[r2SCAN meta-GGA] KTaV2O8 [Pnma]: Bader partial charge averaged over K sites = 0.91 e, Bader partial charge averaged over Ta sites = 3.10 e, Bader partial charge averaged over V sites = 2.28 e, Bader partial charge averaged over O sites = -1.07 e